Simulation summary

an interstitial H2 molecule in amorphous InGaZnO4, mean over sites beside voids; r2SCAN + transition-state theory (remark: a learned potential made the glass; not checked against measurements); common logarithm of the H$_{2}$ jump rate over the lowest barrier, per second, 100 °C, charge state 0: -0.8; common logarithm of the H$_{2}$ jump rate over the lowest barrier, per second, 250 °C, charge state 0: 3.0; common logarithm of the H$_{2}$ jump rate over the lowest barrier, per second, 400 °C, charge state 0: 5.0
hydroxylated m-HfO$_{2}$($\bar{1}$11) surface (OH coverage: 2.3 nm⁻² terminal, 2.3 nm⁻² bridging), band of the Si-O stretch of O bonded to Hf and Si (mixed with the skeletal bend at Si bonded to three C and O; bend of OH bonded to two Hf; one mode per cell) at the reacting site after the step O-H* + SiMe3Cl → O-SiMe3* + HCl, 1.3 nm² per periodic cell; r2SCAN+rVV10 (remark: such values missed their lab check in r2SCAN+rVV10; the product may have lower forms); harmonic vibrational frequency: 953 cm^-1; harmonic wavenumber with deuterium substituted for hydrogen: 949 cm^-1
wurtzite AlN (P63mc), Cr migration by the interstitial mechanism, path: the lowest for long-range travel within one plane, charge +3; DFT-PBEsol (remark: a rival form or path lies close; the supercell may bias an open shell's anisotropy; not checked against measurements); slope of migration energy vs. tensile biaxial strain in the (001) plane: -35 meV/%; smallest signed change in migration barrier per unit tensile strain over all orientations, uniaxial stress along [100]: -101 meV/%; maximum strain derivative of the migration barrier over orientations, uniaxial stress along [100] (tensile strain positive): 41 meV/%
gaseous BH2(SiH3), name: (silyl)borane; ωB97X-D3(BJ); E$_{ZPE}$: 1.196 eV; lowest harmonic vibrational wavenumber: 81 cm^-1; highest harmonic frequency ω$_{max}$: 2681 cm^-1
amorphous Al$_{2}$O$_{3}$ with 7.2×10¹⁴ OH/cm², reaction [C6H13S]* + Mo(CO)6 → [C6H13S]Mo(CO)5* + CO at a full inhibitor layer of hexanethiol (bound by HexSH + OH* → C6H13S* + H2O; 4.5 per nm²), in-plane cell area 1.11 nm²; rev-vdW-DF2//r2SCAN+rVV10 (remark: not checked against measurements; one patch of a glass that a learned potential made; the slab has a lower form); reaction energy before product desorption, relative to the separated reactants: 1.43 eV; reaction energy between isolated reactants and isolated products: 1.44 eV
c-In$_{2}$O$_{3}$, defect pair of a N-on-O substitution and a F-on-O substitution, charge +1, spin 1/2, about C1 symmetry, nucleus: O with 4 In at 2.17 to 2.22 Å, 2.91 Å from the atom with the most spin; DFT-HSE06; ¹⁷O hyperfine coupling (A$_{xx}$ + A$_{yy}$ + A$_{zz}$)/3: -8.78 MHz; b(¹⁷O) in A∥ = a + 2b: -7.25 MHz; oxygen-17 quadrupole coupling constant (QCC): 1.94 MHz; η: 0.88; atomic spin population (Voronoi partitioning): 0.038 electrons; spin-up minus spin-down s occupation in the atom's PAW sphere: 0.001 electrons
amorphous mixed oxide of indium, gallium and zinc in the atomic proportions 2:2:1, Ga atom (bonded to 4 O; 2.58 Å from the defect) at interstitial H (charge -1; as a hydroxyl; nearest metals Ga at 2.6 Å, In at 2.6 Å, Ga at 2.6 Å, In at 2.7 Å and Ga at 3.1 Å); DFT-r2SCAN (remark: such values missed their lab check; a learned potential made the glass; it may ionize in a larger cell; metals trap two of the electrons, and in HSE06 such forms are almost never as stable as charge +1); gallium-71 quadrupolar coupling C_Q: -31.4 MHz; quadrupole asymmetry parameter η: 0.45
Pca2₁ Hf$_{0.5}$Zr$_{0.5}$O$_{2}$ with 6.25% Ge on the cation sites, (111)-oriented film at -1% biaxial strain, single Hf$_{15}$Zr$_{15}$Ge$_{2}$O$_{64}$ special quasirandom structure; DFT-PBEsol (remark: not checked against measurements); ε$_{r}$^S (static, mean): 24.8; through-thickness static dielectric constant at fixed strain: 26.7; ε$_{∞}$ (mean): 5.29; ε$_{11}$^S (static, a = long axis): 20.3; static relative permittivity ε$_{r}$ along the b axis at constant strain: 27.0; clamped static relative permittivity along the polar axis c: 27.0
Si(OH)$_{3}$-N(SiH$_{3}$)$_{2}$ + H2O reaction in aqueous solution (H$_{2}$PO$_{4}$⁻-assisted Si–N cleavage, silicon nitride cluster model), 3 extra explicit H2O, [etchant] = 1 M, associative pathway; ωB97M-V/SMD//B3LYP-D4 (remark: this method missed its lab check); ΔG of the reactant complex vs. separated reactants (25 °C): 5.8 kJ/mol; Gibbs free energy of the first transition state (Si-O bond formation) relative to the separated reactants at 25 °C: 82.3 kJ/mol; free energy ΔG of the reaction intermediate referenced to infinitely separated reactants (adduct, 25 °C): 70.1 kJ/mol; relative Gibbs energy of the post-reaction complex (25 °C, separated reactants as zero): -20.5 kJ/mol
cubic SrTiO3 (Pm-3m), Pb on Sr's site, with the pure elements as reservoirs; DFT-HSE06 (remark: not checked against measurements); formation energy with the Fermi level at midgap: 4.71 eV; q minimizing the formation energy E$_{f}$(q) at E$_{F}$ = E$_{g}$/2 above the VBM: 0.00 e; E$_{form}$ at the VBM (q = 0): 4.71 eV
bare (001) surface of the monoclinic polymorph of WO$_{3}$, ordered monolayer of the thiol C8H18S (R-SH → RS* + H*, R = octyl, H* on a surface anion), surface density 3.69 molecules per nm², 2 in each cell; r2SCAN+rVV10 on rev-vdW-DF2 geometries (remark: not checked against measurements; protons moved, so the layer isn't quite the equation's product); SAM formation energy per molecule vs the unfunctionalized surface and gas-phase precursor (negative if exothermic): -1.58 eV
the reaction SiHOC(CH3)(CHC(CH3)(O))* → SiOC(CH3)(CHC(CH3)(O))* + H* on Mo(321); r2SCAN+rVV10//rev-vdW-DF2 (remark: not checked against measurements); ΔE$_{r}$ (each adsorbed species calculated separately): -0.59 eV
gas-phase dissociation W(O)Me2 → W(O)Me + CH3; ωB97M-V//ωB97X-D3(BJ) (remark: not checked against measurements; a ground state's spin is unsure); energy required to break the bond at T = 0 K: 3.32 eV
dissociation of adsorbed SiH$_{2}$Br$_{2}$ into SiH$_{2}$Br* and Br* on Si-terminated NbSi$_{2}$(10$\bar{1}$2); r2SCAN+rVV10//rev-vdW-DF2 (remark: not checked against measurements); ΔE$_{r}$ (each adsorbed species calculated separately): -0.94 eV
bare Ru(0001), reaction TiBr4 → TiBr3* + Br*, 1.01 nm² cell, gas at 10 Pa; transition-state theory on r2SCAN+rVV10 (remark: this method missed its lab check on sticking probabilities; a higher saddle may lie on the way; other bonds change too; the adsorbed molecule has a nearly broken bond); Arrhenius E$_{a}$ of the reaction from the adsorbed state at 250 °C: 0.11 eV; log10 of the attempt frequency for reaction from the adsorbed state in s⁻¹ at 250 °C: 12.6; log10(k/s⁻¹) from the adsorbed state at 250 °C: 11.5; log10(r$_{fwd}$ / s⁻¹) per site at 250 °C, reverse reaction neglected: 4.1
the gas-phase reaction SiF2(CH3)2 → SiF(CH2)(CH3) + HF; optB88-vdW//PBE0-D3(BJ) (remark: the same calculation in ωB97M-V missed its lab check on main-group barriers; the saddle lies below the separated products); one-step enthalpy of activation, 298 K: 346.0 kJ/mol